First-principles data

- bixbyite In2O3 (Ia-3), La dopant on an In site (La(In)), indium site of C2 point symmetry, charge q = +2, scattering from mobile carriers omitted, [defect] = 1 × 10²⁶ m⁻³: r2SCAN + T-matrix and Boltzmann transport (remark: this method missed its lab check on dopants that give free carriers; the defect's scattering is probably a little low; rough, as an atom is too loosely held to be harmonic) relative reduction in κ_ph (300 K) 46 %, extra thermal resistivity at room temperature 63 m K/kW
- antipolar orthorhombic (Pbca) Hf0.5Zr0.5O2 with La on 12.5% of the cation sites and compensating vacancies on 3.12% of the O sites, clamped to the polar phase's (001) plane at 0% biaxial strain, in its own lowest orientation, one quasi-random Hf14Zr14La4O62 cell: r2SCAN+rVV10 volume per cation site 34.80 Å³, in-plane film stress, averaged over the two in-plane directions (tensile > 0) 1.1 GPa
- the aqueous oxidation of the Si-Si bond of SiH-Si under the dimer of a nine-atom cage cut from Si(100) and capped with H (a cluster model of silicon) by peracetic acid, 3 further explicit waters, etchant at 1 mol/L, an alternative to the lowest path found, one-step oxidation: LC-ωPBE-D3(BJ)/SMD//B3LYP-D4 (remark: this method missed its lab check) effective activation Gibbs energy at 25 °C (maximum rise above the lowest preceding minimum, reactants included) 131.5 kJ mol⁻¹
- amorphous In-Ga oxide (In:Ga = 1:5), O atom (neighbours Ga at 1.83 Å (which has 4 O), Ga at 1.89 Å (4 O), Ga at 2.14 Å (5 O); 1.45 Å from the defect) at an O vacancy (charge +2; the missing O was bonded to 1 In and 2 Ga; nearest metals Ga at 1.7 Å, Ga at 2.3 Å, In at 2.5 Å, Ga at 3.0 Å and Ga at 3.2 Å), 1 eV broadening, energy scale calibrated to ZnO's measured peak: r2SCAN with a full core hole (remark: not checked against measurements; a learned potential made the glass) oxygen K-edge photoabsorption cross section at peak 1 of 3 1.39 Mb, σ_abs at O K-edge peak 2 of 3 0.60 Mb, σ_peak (O K-edge XAS, peak 3 of 3) 0.55 Mb
- 3C-SiC (F-43m), interstitial H next to interstitial H, 3C polytype, charge 0, Cs symmetry, local vibrational mode: the 4th highest of 5, a bend or wag of H across its bond to Si: r²SCAN harmonic isotopic wavenumber shift for H → D substitution at both H sites of the defect -357.4 1/cm, H/D wavenumber ratio in the harmonic approximation on deuteration of both of the defect's hydrogen atoms 1.345
- NiSi2 (Fm-3m), V_Si–N complex: RPBE on rescaled r2SCAN geometries (remark: not checked against measurements) log10 of the vacancy concentration per host atom required to trap 50% of the N at 100 °C -3.8, log10 of the vacancy concentration per host atom required to trap 50% of the N at 400 °C -2.3, log10 of the vacancy concentration per host atom required to trap 50% of the N at 800 °C -1.6
- Ta72N18O10 in the amorphous state, amorphized by a melt-quench cycle: GGA-PBEsol (remark: a learned potential made the glass) minimum O–O nearest-neighbour separation 2.25 Å, minimum O–N interatomic distance 2.33 Å, minimum O–Ta interatomic distance 1.96 Å, minimum N–N nearest-neighbour separation 2.55 Å, minimum N–Ta interatomic distance 1.97 Å, minimum Ta–Ta nearest-neighbour separation 2.57 Å
- θ-Al2O3 (C2/m), vacancy–N defect pair (V(Al)–N(O)), charge -2, spin 1, on the Al site with 4 O at a mean 1.77 Å and the O site with 3 Al at a mean 1.83 Å, about Cs symmetry, nucleus: O with 3 Al at 1.76 to 1.85 Å, 2.7 Å from the atom with the most spin, mean of 2 alike: DD-PBE0 on HSE06 geometries ¹⁷O isotropic hyperfine coupling constant -5.39 MHz, anisotropic ¹⁷O hyperfine coupling constant b (A∥ = a + 2b) -2.05 MHz, ¹⁷O quadrupolar coupling constant C_Q 4.09 MHz, integrated spin magnetization in the atom's Voronoi volume 0.020 electrons
- BN (F-43m), O–C defect pair (O(N)–C(B)), net charge -1, electron spin 1/2, roughly Cs local symmetry: r2SCAN on HSE06 geometries summed spin population Σρ(B) 0.10 electrons, summed spin population Σρ(C) 0.67 electrons, summed spin population Σρ(N) 0.17 electrons, summed spin population Σρ(O) 0.06 electrons
- B4C (Cm), Cl on C's site, on the 2a site with 4 B neighbours at a mean 1.56 Å: r2SCAN with HSE06 band edges (remark: an unsure finite-size correction; the host's gap may be too narrow) (+3/+2) defect level above the top of the valence band 1.79 eV, (+3/+2) defect level below the bottom of the conduction band 2.00 eV
- one Se atom on free-standing graphene with a single C vacancy whose 3 rim atoms are replaced by N: RPBE-D3(0) on r2SCAN+rVV10 geometries (remark: r2SCAN+rVV10 missed the one such barrier measured; bonds of the sheet break open; partly strain, at r2SCAN+rVV10's lattice constant) energy at the translocation transition state referenced to the gas-phase atom 1.99 eV
- diamond cubic Si (Fd-3m), Te on Si's site next to Zn on Si's site, charge +1, spin 1/2, about Cs symmetry, nucleus: Si with 1 Zn at 2.32 Å and 3 Si at 2.34 Å, 4.04 Å from the atom with the most spin: r2SCAN on HSE06 geometries (remark: probably depends on the cell's size) integrated spin magnetization in the atom's Voronoi volume 0.006 electrons
- wurtzite AlN (P63mc), Ca on Al's site, charge 0, spin 1/2, about Cs symmetry, nucleus: N with 4 Al at 1.86 to 1.90 Å, 2.78 Å from the atom with the most spin, mean of 2 alike: r2SCAN on HSE06 geometries (remark: in a test radical the isotropic part was over 25% off the all-electron value) isotropic ¹⁴N hfcc 4.63 MHz, nitrogen-14 anisotropic hyperfine parameter (A∥ − a)/2 3.56 MHz
- the reaction Ir(CH2CHCH2)(CO)3* → Ir(CH2CHCH2)(CO)2* + CO* on Ir(211) precovered with 2.2 CH2CHCH2 per nm², 1.82 nm² cell: rev-vdW-DF2 (remark: this method missed its lab check on clean surfaces' barriers) transition-state energy relative to the gas-phase reactant -3.17 eV
- amorphous In-Ga-Zn oxide (In:Ga:Zn = 1:3:6), O atom (neighbours Zn at 1.87 Å (which has 4 O), Zn at 1.91 Å (4 O), Zn at 1.92 Å (4 O)), defect-free, quenched sample 7, 1 eV broadening, energy scale calibrated to ZnO's measured peak: r2SCAN with a full core hole (remark: such values missed their lab check; a learned potential made the glass) 5th peak energy in O K-XANES (of 6 peaks) 543.5 eV, 6th peak energy in O K-XANES (of 6 peaks) 545.6 eV
- (100)-oriented Si0.5Ge0.5 in the 2×1 dimer reconstruction with one chemisorbed Cl at every dimer atom, C atom (in C2H5; bonded to 3 H and C) of reacted ZnEt2 (split into C2H5ClZn (with Cl from the slab, on Cl) and C2H5 (on Ge)), surface concentration Γ = 0.82 nm⁻²: HSE06 ΔSCF on r2SCAN+rVV10 geometries (remark: not checked against measurements; one random arrangement of the alloy; other products may be lower) core-level C 1s binding-energy shift relative to C bonded to 3 H and C in gaseous ZnEt2 -0.56 eV